Simulation summary

a-SiO₂/a-InGaZnO₄ stack, O atom (bonded to 1 Si at 1.60 Å and 1 In at 2.07 Å with an angle of 131°; 5.4 Å from the defect's centre; 0.1 Å into the amorphous InGaZnO4 from the interface) at an O vacancy with added N (charge -1; 0.9 Å into the amorphous InGaZnO4 from the interface) in a stack by HSE06 ΔSCF (remark: atoms' shifts narrowly missed their lab check; one small model of the interface) → defect-induced shift in the O 1s binding energy of the same atom -0.27 eV
amorphous InGaZnO4 of low density (5.24 g/cm³), O atom (neighbours Zn at 1.90 Å (which has 4 O), In at 2.08 Å (4 O), Zn at 2.16 Å (4 O), In at 2.23 Å (5 O); 3.98 Å from the defect) at an O vacancy (charge +2; the missing O was bonded to 3 In and 1 Zn; nearest metals In at 2.4 Å, In at 2.6 Å, Zn at 2.8 Å, In at 3.2 Å and Zn at 3.3 Å) by r²SCAN ΔSCF (remark: not checked against measurements; a learned potential made the glass; includes a lasting rearrangement of the glass; without the cell's charged background, about 0.2 eV higher per unit of positive charge) → ΔE_B(O 1s) with respect to the pristine-film O average -0.12 eV
amorphous indium gallium zinc oxide with an atomic ratio of In:Ga:Zn = 1:1:4, O atom (neighbours Ga at 1.92 Å (which has 4 O), Zn at 1.94 Å (4 O), Zn at 1.99 Å (4 O), Zn at 2.06 Å (4 O); 2.96 Å from the defect) at interstitial H (charge -1; as H on metal; nearest metals Zn at 1.7 Å, In at 2.0 Å, Zn at 2.4 Å, Zn at 3.1 Å and Ga at 3.3 Å) by r²SCAN ΔSCF (remark: not checked against measurements; a learned potential made the glass; usually not the lowest form at this charge; without the cell's charged background, about 0.2 eV higher per unit of positive charge) → ΔE_B(O 1s) with respect to the pristine-film O average 0.33 eV
amorphous indium gallium zinc oxide with an atomic ratio of In:Ga:Zn = 1:3:2, O atom (neighbours Ga at 1.84 Å (which has 4 O), Ga at 1.86 Å (4 O), Zn at 1.99 Å (4 O); 2.53 Å from the defect) at an O vacancy holding one H (charge -1; as H on metal; the missing O was bonded to 3 Ga and 1 Zn; nearest metals Ga at 2.0 Å, Ga at 2.2 Å, Ga at 2.4 Å, Zn at 2.4 Å and Ga at 3.0 Å) by LAK ΔSCF on r²SCAN geometries (remark: not checked against measurements; a learned potential made the glass; it may ionize in a larger cell; metals trap two of the electrons, and in HSE06 such forms are almost never as stable as charge +1; includes a lasting rearrangement of the glass; without the cell's charged background, about 0.2 eV higher per unit of positive charge) → ΔE_B(O 1s) with respect to the pristine-film O average 0.41 eV